With r²SCAN, we obtain for AgF<sub>2</sub> (silver fluoride) (Cmce, no. 64) a density of 5.79 g/cm³, an energy above competing phases of -63 meV/atom and a cohesive energy of 2.87 eV/atom. Measurements on AgF2 (Pbca) find a density of 5.942 g/cm³ (293 K).

Calculations on AlGeTe (R-3m, no. 166) with r²SCAN+rVV10 yield a density of 4.47 g/cm³, an energy above competing phases of -36 meV/atom and a cohesive energy of 3.77 eV/atom.

With r²SCAN+rVV10, we obtain for ScAlNb<sub>2</sub>Te<sub>6</sub> (scandium aluminum niobium telluride) (P-3m1, no. 164) a density of 6.01 g/cm³, an energy above competing phases of 33 meV/atom and a cohesive energy of 4.41 eV/atom.

With r²SCAN+rVV10, we obtain for KP<sub>3</sub>I<sub>4</sub> (P-1, no. 2) a density of 3.82 g/cm³ and a cohesive energy of 2.59 eV/atom.